DFT results

vacuum-separated Hf₀.₅Zr₀.₅O₂ (001) slab containing 6 cation planes and constructed from the non-centrosymmetric orthorhombic structure (space group Pca2_1), pristine surfaces, after in-plane lattice relaxation, polar axis [001], Hf and Zr occupying alternate planes, areas and face polarity assigned from the unrelaxed cut by r2SCAN on r2SCAN+rVV10 geometries (remark: not checked against measurements) => E_rel of the parent crystal (reference: bulk monoclinic P21/c) 55.3 meV per cation
one Re atom on free-standing monolayer 1H-WSe2 with two Se vacancies, one in each face and as close as they can be, where it lands, in a periodic sheet of 79 atoms by r2SCAN+rVV10 => HOMO energy relative to the vacuum level on the atom's side -4.51 eV, LUMO level, with the atom-side vacuum level as zero -4.00 eV
isolated slab with 6 metal-atom layers built from bulk P21/c ZrO₂ in the (001) orientation, H₂O adsorbed on both faces, 4 per 27 Å² on each by r2SCAN on r2SCAN+rVV10 geometries (remark: the same calculation in r2SCAN+rVV10 missed its lab check) => surface energy σ (mean of both faces, relative to the crystal and free H2O at 0 K) -0.94 J/m^2, reaction energy per H₂O taken up by the bare film (negative if exothermic) -1.057 eV
amorphous InGaZnO_x (In/Ga/Zn molar ratio 2/2/1), O atom (bonded to 1 In, 2 Ga and 1 Zn at 1.87 to 2.23 Å), quenched sample no. 4, free of defects by r²SCAN (remark: such values missed their lab check; a learned potential made the glass) => ¹⁷O quadrupole coupling constant (C_Q) 3.29 MHz, quadrupolar asymmetry 0.12
N-decorated O vacancy near the interface of amorphous SiO₂ on amorphous InGaZnO₄, distance from interface 1 into the amorphous InGaZnO₄: 6.4 Å by HSE (remark: one site in one model; a metastable level; the glass itself may hold the carrier; this method missed its lab check) => thermodynamic transition level ε(0/-1) relative to the valence band maximum of amorphous InGaZnO₄ 1.78 eV
(101) surface of α-cristobalite SiO₂ with 4.9 Q³ silanols/nm², band of the C-O stretch of CO bonded to Mo (the lower in wavenumber of 2 such; 4 modes per cell) at the reacting site after the step Mo(CO)6 → Mo(CO)5* + CO, slab model with a cell area of 1.6 nm² by r2SCAN+rVV10 (remark: the product may have lower forms) => mean bond distance of the stretching bonds 1.150 Å, bond-parallel Cartesian force constant k_∥ between the two bonded atoms 99.8 eV/Å²
InGaZnO4 (P2/m), Mg on Zn's site next to a vacancy of Zn, Ga and Zn ordered in rows, charge -1, spin 1/2, about C1 symmetry, nucleus: O with 1 Ga at 1.89 Å and 1 Zn at 1.99 Å, with the most spin by r2SCAN on HSE06 geometries (remark: this charge is never the stable one) => quadrupolar coupling constant χ of oxygen-17 -11.6 MHz, local spin population from Voronoi analysis 0.746 electrons
arsenic-doped 2H-WSe₂ (P63/mmc) at a doping level of 3.2×10²⁰ atoms/cm³ (1% Se-site substitution), layered bulk, neutral dopants in a periodic supercell, undoped r2SCAN+rVV10 lattice parameters, without SOC by r2SCAN on r2SCAN+rVV10 geometries (remark: the same calculation in HSE06 missed its lab check) => conductivity effective mass of the undoped host with the same number of holes in the rigid-band model 0.855 m_0, unscreened plasma energy of the undoped host in the rigid-band approximation at the same hole concentration 0.721 eV
a-MoO₃ with 4.1 OH/nm² (Mo native oxide model), reaction [C2H5O]* + MoCl5 → Cl* + [C2H5O]MoCl4 at a full inhibitor layer of ethanol (bound by EtOH + OH* → C2H5O* + H2O; 3.4 per nm²), less one molecule per cell,, 1.46 nm² periodic slab model by HSE06-D3(BJ)//r2SCAN+rVV10 (remark: not checked against measurements; one patch of a glass that a learned potential made) => E_TS − E(separated reactants) -0.78 eV, activation energy from the adsorbed state 0.55 eV, ΔE_rxn (separated reactants → separated products) -0.30 eV
TiHCl(ads) → TiCl(ads) + H(ads) on TiN(100) with mixed N/Ti termination by rev-vdW-DF2 (remark: the saddle has no imaginary mode on a rigid slab) => r(Ti···H) of the scissile bond in the transition structure 4.16 Å, net atomic Bader charges summed over the adsorbate in the transition state -0.21 e, zero-point energy correction to the forward activation energy -0.04 eV
surface decomposition of CH₃CH₂CH₂CH₂* to CH₃CH₂CH₂CH* + H* on the Al termination of RuAl(100) by harmonic transition-state theory on RPBE//rev-vdW-DF2 => lg(k_fwd/s⁻¹) at 200 °C -6.3, lg(k_fwd/s⁻¹) at 300 °C -2.9, lg(k_fwd/s⁻¹) at 400 °C -0.6, log₁₀(k_−1/s⁻¹), reverse step, per site with θ = 1 for each reacting adsorbate, T = 300 °C 2.7
germanium dangling bond back-bonded to three germanium atoms near the interface of GeO₂ with Ge(111), 1.0 angstroms inside the germanium from interface 1 by HISS (remark: one site in one model; the same calculation in HSE06 failed its lab check on Si and SiC) => (0/-1) charge transition level above the Ge VBM 0.38 eV
bare Si(001)-2×1, band of the wag of AsH2 bonded to Si (one mode per cell) at the reacting site after the step AsH3(g) → AsH2* + H* (at neighbouring atoms of two dimers in one row (bare Si and bare Ge)), slab model with a cell area of 2.4 nm² by rev-vdW-DF2 (remark: not checked against measurements; the product may have lower forms) => integrated IR absorption intensity per cell, polarised along the surface normal 4.5 km/mol
interstitial hydrogen in amorphous indium gallium zinc oxide (In:Ga:Zn = 4:1:1), number of atoms: 174, sample index: 6 by r²SCAN (remark: a learned potential made the glass; not checked against measurements; the RPA puts such levels lower in energy; the trap may ionise in a larger cell) => E_CBM − ε(+1/-1), each charge state in its own ground-state site -0.74 eV
bare Ru(0001) slab, reaction AlEt3 → AlEt2* + Et* (AlEt3 = triethylaluminium) at a full inhibitor layer of (dimethylamino)trimethylsilane (bound by SiMe3(NMe2) → SiC5H14N* + ½ H2; 1.9 per nm²), 1.57 nm² periodic slab model by rev-vdW-DF2//r2SCAN+rVV10 (remark: not checked against measurements; the inhibitors move aside, over an unknown barrier) => energy of the adsorbed products relative to the separated reactants -1.06 eV
gaseous ZnMe2(PMe3)⁺, doublet, cation of: dimethyl(trimethylphosphine)zinc by ωB97X-D3(BJ) => zero-point energy correction 5.019 eV
amorphous In-Ga-Zn oxide (In:Ga:Zn = 2:1:1), Zn atom (neighbours O at 1.94, 1.98 and 1.98 Å; H at 1.61 Å; nearest metal Zn at 2.82 Å; 1.61 Å from the defect) at interstitial H (charge -1; as H on metal; nearest metals Zn at 1.6 Å, Zn at 1.7 Å, In at 2.6 Å, Ga at 2.9 Å and Zn at 3.2 Å) by HSE06 on r2SCAN geometries (remark: such values missed their lab check; a learned potential made the glass; usually not the lowest form at this charge; includes a lasting rearrangement of the glass) => electric quadrupole interaction constant C_Q(⁶⁷Zn) 9.5 MHz, quadrupolar asymmetry 0.81
polar orthorhombic (Pca21) HfO2 with Lu on 18.8% of the cation sites and compensating vacancies on 4.69% of the O sites, stress-free, one quasi-random Hf26Lu6O61 cell by HSE (remark: the polar phase is strongly distorted; a more distorted form of the stress-free polar phase is lower) => orientationally averaged static dielectric constant, clamped cell 22.7, long-axis (a) static dielectric constant, strain-clamped 19.6, ε_22(0), electronic plus ionic, at fixed strain 23.0, static relative permittivity ε_r along the polar c-axis at constant strain 25.6
CH₃CH₂CH₂CH/Ir(211) adsorption system by rev-vdW-DF2 => net adsorbate charge (Bader partitioning of the electron density) -0.16 e, adsorption-induced work function change at a coverage of one adsorbate per 1.09 nm² -0.36 eV, wavenumber of the stiffest harmonic adsorbate mode 3006 1/cm
YF₃ bulk (Pnma), etch reaction YF3(s) + C2H6(g) → YF2(C2H5)(g) + HF(g) by r2SCAN+rVV10 => overall reaction energy per atom removed 7.50 eV
amorphous InGaZnO_x (In/Ga/Zn molar ratio 1/1/2), Ga atom (bonded to 4 O; 3.61 Å from the defect) at an O vacancy holding two H (charge 0; as two H on metals; the missing O was bonded to 1 In and 3 Zn; nearest metals Zn at 1.8 Å, In at 2.1 Å, Zn at 2.1 Å, Zn at 2.6 Å and Zn at 3.5 Å) by LAK on r2SCAN geometries (remark: such values missed their lab check; a learned potential made the glass) => ⁷¹Ga quadrupole coupling constant (C_Q) -14.8 MHz
amorphous InGaZnO_x (In/Ga/Zn molar ratio 3/1/2), O atom (bonded to 2 In and 2 Zn; 3.04 Å from the defect) at an O vacancy (charge 0; the missing O was bonded to 3 In and 1 Zn; nearest metals Zn at 1.5 Å, In at 2.0 Å, In at 2.4 Å, In at 2.7 Å and In at 3.4 Å) by HSE06 on r2SCAN geometries (remark: such values missed their lab check; a learned potential made the glass; includes a lasting rearrangement of the glass) => ¹⁷O quadrupole coupling constant (C_Q) 3.10 MHz
gaseous W(OSiH2OSiH2OH)Cl4 by ωB97M-V//ωB97X-D3(BJ) => ground-state multiplicity 2
thermal ALD of CuAl2 on Al-terminated θ-CuAl2(001) from Cu(hfac)(vtms), then Al(N(CH3)2)3, then H2, doses: 10 Pa for 2 s then 100 Pa for 10 s then 100 Pa for 10 s, with 5 s purges, hfac: hexafluoroacetylacetonate, vtms: vinyltrimethylsilane, SiC5H12 by a mean-field microkinetic model on rev-vdW-DF2 (worse than guessing on published processes) (remark: this model missed its lab check; the model has no sink for the precursor's carbon, so any that stays limits growth; saturation is unsure, as dense layers rebuild the surface; no growth of CuAl2, with solid C favoured; that may be false, as this functional puts deposition too far uphill; not yet steady) => net number of Al atoms deposited per unit area per cycle at 300 °C 0.00 atoms/nm², net number of Cu atoms deposited per unit area per cycle at 300 °C 0.0090 atoms/nm²